Compound; Case; Theory; Remark; ¹⁷O C_Q [MHz]
a-InGaZnO4 at a low density of 5.53 g/cm³; "O atom (bonded to 3 In and 1 Zn; 3.03 Å from the defect) at interstitial H (charge +1; as a hydroxyl; nearest metals Zn at 2.4 Å, Zn at 2.5 Å, Zn at 2.7 Å, In at 3.1 Å and Ga at 3.4 Å)"; HSE06 on r2SCAN geometries; "such values missed their lab check; a learned potential made the glass; includes a lasting rearrangement of the glass; the sign means little, as η is near 1"; -2.44